Computed values

Task: estimate the rev-vdW-DF2 result for RuCl2(CO)3 adsorbed on Al-terminated RuAl(100) precovered with 3.7 Cl per nm² (1.07 nm² cell) (remark: the search may have missed a lower arrangement of the layer).
Answer: Bader charge on the adsorbate (net) -1.71 e, adsorption-induced work function shift Δφ -0.38 eV and highest adsorbate normal-mode frequency (harmonic approximation) 2053 cm-1

Task: estimate the rev-vdW-DF2 result for ring fragment cyclo[CCCHCHCHCH] adsorbed on the Si-terminated Mo5Si3(110) facet.
Answer: Bader charge on the adsorbate (net) -1.40 e, adsorption-induced work function change at a coverage of one adsorbate per 1.01 nm² -0.66 eV and highest adsorbate normal-mode frequency (harmonic approximation) 3096 cm-1

Task: estimate the rev-vdW-DF2 result for Cu(CF3C(O)CC(CF3)O)(vtms) adsorbed on Al/Cu-terminated θ-CuAl2(101) (vtms: vinyltrimethylsilane, SiC5H12) (remark: a bond is so stretched that an adsorbate may be little more than its pieces).
Answer: Bader charge on the adsorbate (net) -2.02 e, adsorption-induced work function change at a coverage of one adsorbate per 1.88 nm² -0.05 eV and highest adsorbate normal-mode frequency (harmonic approximation) 3127 cm-1

Q: What does rev-vdW-DF2 give for Cl* on Al-terminated Al3Ta(110) with I preadsorbed at a coverage of 4.3 nm⁻² (periodic surface cell of 1.4 square nanometres)?
A: The Bader charge on the adsorbate (net) is -0.88 e, the adsorption-induced work function shift Δφ is -0.05 eV and the highest adsorbate normal-mode frequency (harmonic approximation) is 235 cm-1.

Task: estimate the rev-vdW-DF2 result for cyclo[C(O)CCCHCHCH](ads) on Ir(100).
Answer: Bader charge on the adsorbate (net) -0.73 e, adsorption-induced work function change at a coverage of one adsorbate per 1.19 nm² -0.57 eV and highest adsorbate normal-mode frequency (harmonic approximation) 3100 cm-1

Q: What does rev-vdW-DF2 give for CH2 on Mo(110) precovered with 1.7 ethylbenzene molecules per nm² (1.75 nm² cell, PhEt: ethylbenzene) (remark: the search may have missed a lower arrangement of the layer)?
A: The Bader charge on the adsorbate (net) is -0.85 e, the adsorption-induced work function shift Δφ is -0.05 eV and the highest adsorbate normal-mode frequency (harmonic approximation) is 2921 cm-1.

Task: estimate the r2SCAN+rVV10 result for RuCp2 adsorbed on α-cristobalite SiO2(101) with 4.9 OCH3 per nm² (0.61 intact molecules per nm²) (remark: distant slab atoms move, so it may depend on the cell's size).
Answer: Bader charge on the adsorbate (net, positive for electron loss) 0.02 e and shift in the local vacuum level above the surface upon adsorption 0.08 eV

Q: What does rev-vdW-DF2 give for SiH3N(CH3)2 adsorbed on Si-terminated CoSi2(111) precovered with 5.4 Co per nm² (1.12 nm² cell) (remark: an adsorbed state may be short-lived; it may split as it lands)?
A: The Bader charge on the adsorbate (net) is 0.02 e, the adsorption-induced work function shift Δφ is -0.43 eV and the highest adsorbate normal-mode frequency (harmonic approximation) is 3032 cm-1.

Q: What does r2SCAN+rVV10 give for pyridine adsorbed on fluorinated hexagonal La2O3(0001), with 15.0 F per nm² (0.83 intact molecules per nm²) (remark: one of several forms of this termination; the surface is metastable, as it has a lower form)?
A: The Bader charge on the adsorbate (net, positive for electron loss) is 0.08 e and the shift in the local vacuum level above the surface upon adsorption is -1.17 eV.

Task: estimate the r2SCAN+rVV10 result for CH3COOH on the clean Au(111) surface (0.86 intact molecules per nm²) (remark: the real surface's reconstruction is left out).
Answer: Bader charge on the adsorbate (net, positive for electron loss) 0.01 e and ΔWF on adsorption -0.73 eV

Q: What does rev-vdW-DF2 give for ZnCl2 adsorbed on Zn-precovered Ru(0001) with 15.7 Zn atoms per nm² (periodic surface cell of 1.02 square nanometres)?
A: The Bader charge on the adsorbate (net) is -0.51 e, the adsorption-induced work function shift Δφ is 1.05 eV and the highest adsorbate normal-mode frequency (harmonic approximation) is 379 cm-1.

Q: What does rev-vdW-DF2 give for Co(CO)4 adsorbed on the mixed cobalt/silicon-terminated (100) face of CoSi already covered with 2.6 N(CH3)2 species per square nanometer (periodic surface cell of 1.17 square nanometres) (remark: an adsorbed state may be short-lived; it may split as it lands)?
A: The Bader charge on the adsorbate (net) is -0.66 e, the adsorption-induced work function shift Δφ is 0.82 eV and the highest adsorbate normal-mode frequency (harmonic approximation) is 1995 cm-1.

Task: estimate the rev-vdW-DF2 result for SiH3 adsorbed on Ni-terminated δ-Ni2Si(100) (axes b < a < c) precovered with 2.9 CH2CHCH2 per nm² (1.05 nm² cell) (remark: the layer rearranges into a higher form than its reference, and a lower one may exist).
Answer: Bader charge on the adsorbate (net) 0.06 e, adsorption-induced work function shift Δφ 0.06 eV and highest adsorbate normal-mode frequency (harmonic approximation) 2107 cm-1

Task: estimate the rev-vdW-DF2 result for CH3O on rhodium(111) with a Me-amd precoverage of 2.5 per nm² (1.57 nm² cell, Me-amd: N,N'-dimethylacetamidinate).
Answer: Bader charge on the adsorbate (net) -0.48 e, adsorption-induced work function shift Δφ -0.02 eV and highest adsorbate normal-mode frequency (harmonic approximation) 2923 cm-1

Q: What does rev-vdW-DF2 give for SiCl4 adsorbed on Si-terminated NiSi2(111) precovered with 13.0 Si per nm² (1.15 nm² cell)?
A: The Bader charge on the adsorbate (net) is -0.06 e, the adsorption-induced work function shift Δφ is -0.06 eV and the highest adsorbate normal-mode frequency (harmonic approximation) is 589 cm-1.

Q: What does rev-vdW-DF2 give for SiH3 adsorbed on Si-terminated PtSi(011) (axes b < a < c) precovered with 5.7 F per nm² (1.58 nm² cell) (remark: the surface itself rearranges; an adsorbed state may be short-lived; the layer has a lower arrangement that the search missed)?
A: The Bader charge on the adsorbate (net) is 0.41 e, the adsorption-induced work function shift Δφ is -0.12 eV and the highest adsorbate normal-mode frequency (harmonic approximation) is 2196 cm-1.

Task: estimate the rev-vdW-DF2 result for atomic Si adsorbed on Si-terminated Mo3Si(110) precovered with 4.4 Cl per nm² (1.35 nm² cell).
Answer: Bader charge on the adsorbate (net) -0.10 e, adsorption-induced work function shift Δφ 0.06 eV and highest adsorbate normal-mode frequency (harmonic approximation) 292 cm-1

Task: estimate the rev-vdW-DF2 result for Mo(N(CH3)2)4 adsorbed on Si-terminated tetragonal MoSi2(112) precovered with 19.4 Mo per nm² (periodic surface cell of 1.65 square nanometres).
Answer: Bader charge on the adsorbate (net) -0.66 e, adsorption-induced work function shift Δφ -1.06 eV and highest adsorbate normal-mode frequency (harmonic approximation) 3048 cm-1

Q: What does rev-vdW-DF2 give for AlH2 on Al-terminated ZrAl3(110) with the ZrAl₃-type (D0₂₃) structure?
A: The Bader charge on the adsorbate (net) is -0.62 e, the adsorption-induced work function change at a coverage of one adsorbate per 1.47 nm² is 0.17 eV and the highest adsorbate normal-mode frequency (harmonic approximation) is 1836 cm-1.

Q: What does rev-vdW-DF2 give for SiCH3 adsorbed on Si-terminated NbSi2(10-12) precovered with 9.8 C per nm² (1.53 nm² cell) (remark: the surface itself rearranges; the layer rearranges into a lower form than its reference; the search may have missed a lower arrangement of the layer; may include a further rebuilding of the surface; the layer is metastable)?
A: The Bader charge on the adsorbate (net) is 0.23 e, the adsorption-induced work function shift Δφ is -0.42 eV and the highest adsorbate normal-mode frequency (harmonic approximation) is 3034 cm-1.

Task: estimate the r2SCAN+rVV10 result for SiH2Cl2 adsorbed on bare tetragonal W2N(001), of the β-Mo2N type (coverage 0.68 per nm², intact) (remark: the surface is metastable, as it has a lower form; at best metastable, as a reacted form is lower in r2SCAN+rVV10).
Answer: Bader charge on the adsorbate (net, positive for electron loss) -0.09 e and ΔWF on adsorption -0.61 eV

Q: What does rev-vdW-DF2 give for CF2C(O)CC(CF2)O adsorbed on Al/Cu-terminated η2-CuAl(001) (axes b < c < a)?
A: The Bader charge on the adsorbate (net) is -2.82 e, the adsorption-induced work function change at a coverage of one adsorbate per 1.48 nm² is 0.87 eV and the highest adsorbate normal-mode frequency (harmonic approximation) is 1567 cm-1.

Task: estimate the r2SCAN+rVV10 result for SiMe3Cl adsorbed on bare anatase TiO2(001) (0.78 intact molecules per nm²) (remark: the real surface's reconstruction is left out; the surface is metastable, as it has a lower form; at best metastable, as a reacted form is lower in r2SCAN+rVV10).
Answer: Bader charge on the adsorbate (net, positive for electron loss) 0.04 e and shift in the local vacuum level above the surface upon adsorption -0.61 eV

Task: estimate the rev-vdW-DF2 result for Al(N(CH3)2) adsorbed on Al/Rh-terminated RhAl(110) precovered with 11.9 Al per nm² (periodic surface cell of 1.01 square nanometres).
Answer: Bader charge on the adsorbate (net) -0.26 e, adsorption-induced work function shift Δφ -0.82 eV and highest adsorbate normal-mode frequency (harmonic approximation) 2991 cm-1

Q: What does r2SCAN+rVV10 give for W(CO)6 adsorbed on fluorinated rutile SnO2(110), with 4.7 terminal F and 4.7 bridging F per nm² (coverage 0.78 per nm², intact) (remark: the gap nearly closes, so it's sensitive to the cell and method)?
A: The Bader charge on the adsorbate (net, positive for electron loss) is 0.26 e and the shift in the local vacuum level above the surface upon adsorption is -1.19 eV.

Task: estimate the rev-vdW-DF2 result for CHCHCHC adsorbed on Al-terminated Ni2Al3(10-11).
Answer: Bader charge on the adsorbate (net) -3.48 e, adsorption-induced work function change at a coverage of one adsorbate per 1.21 nm² 0.01 eV and highest adsorbate normal-mode frequency (harmonic approximation) 3011 cm-1

Task: estimate the r2SCAN+rVV10 result for NH2 adsorbed on bare NiO(100) (coverage 0.73 per nm², intact) (remark: no Hubbard U).
Answer: Bader charge on the adsorbate (net, positive for electron loss) -0.20 e, shift in the local vacuum level above the surface upon adsorption -0.29 eV and size of the Hirshfeld-partitioned spin moment on the adsorbed species 0.66 μ_B

Q: What does r2SCAN+rVV10 give for W(CO)6 over fluorinated c-Y2O3(111) (bixbyite, 3.1 F_br per nm²) (0.52 intact molecules per nm²)?
A: The Bader charge on the adsorbate (net, positive for electron loss) is -0.33 e and the shift in the local vacuum level above the surface upon adsorption is 0.59 eV.

Task: estimate the r2SCAN+rVV10 result for acetic acid adsorbed on fluorinated wurtzite ZnO(0001), with 5.6 bridging F per nm² (0.92 intact molecules per nm²) (remark: the slab has an unscreened polarization field; at best metastable, as a reacted form is lower in r2SCAN+rVV10).
Answer: Bader charge on the adsorbate (net, positive for electron loss) 0.04 e and shift in the local vacuum level above the surface upon adsorption -0.75 eV

Q: What does rev-vdW-DF2 give for SiCH3 adsorbed on Ni/Si-terminated NiSi(010) (axes b < a < c)?
A: The Bader charge on the adsorbate (net) is 0.29 e, the adsorption-induced work function change at a coverage of one adsorbate per 1.16 nm² is -0.39 eV and the highest adsorbate normal-mode frequency (harmonic approximation) is 3028 cm-1.

Q: What does r2SCAN+rVV10 give for Mo(CO)6 adsorbed on a bare In0.5Ga0.5As(110) slab (0.69 intact molecules per nm²) (remark: the alloy is an ordered stand-in)?
A: The Bader charge on the adsorbate (net, positive for electron loss) is -0.07 e and the shift in the local vacuum level above the surface upon adsorption is -0.29 eV.

Task: estimate the r2SCAN+rVV10 result for CH4 adsorbed on bare Ag(111) (coverage 0.87 per nm², intact).
Answer: Bader charge on the adsorbate (net, positive for electron loss) -0.02 e and ΔWF on adsorption -0.11 eV